## H–Ge(100)-2×1 (two H per dimer, one on each Ge), ordered monolayer of the alkene C8H8 (Ge-H* + R-CH=CH2 → Ge-CH2CH2R*, R = phenyl), 3.13 molecules per square nanometre, with 2 in the computational cell
BEEF-vdW on rev-vdW-DF2 geometries results
remark: this kind of calculation missed its lab check; such changes were mostly too negative
coating-induced vacuum level shift without band bending: -0.52 eV

## adsorbate-free Cu(100) surface, ordered monolayer of the alkyne C10H18 (R-C≡CH → RCC* + ½ H2, R = octyl), 4.51 molecules per square nanometre, with 2 in the computational cell
rev-vdW-DF2 results
remark: this kind of calculation missed its lab check; such changes were mostly too negative
change in work function after coating (Δφ): -1.75 eV

## H–Si(100)-2×1 (two H per dimer, one on each Si), ordered monolayer of the alkyne C12H5F17 (Si-H* + R-C≡CH → Si-CH=CHR*, R = 1H,1H,2H,2H-perfluorodecyl), 2.26 molecules per square nanometre, with 2 in the computational cell
optB88-vdW on rev-vdW-DF2 geometries results
remark: this kind of calculation missed its lab check; such changes were mostly too negative
coating-induced vacuum level shift without band bending: 0.52 eV

## HfO<sub>2</sub>(-111) (monoclinic, clean surface), ordered monolayer of the carboxylic acid C13H23F3O2 (R-COOH → RCOO* + H*, R = 12,12,12-trifluorododecyl, H* on a surface anion), 4.58 molecules per square nanometre, with 2 in the computational cell
r2SCAN+rVV10 on rev-vdW-DF2 geometries results
remark: this kind of calculation missed its lab check; such changes were mostly too negative
coating-induced vacuum level shift without band bending: 1.32 eV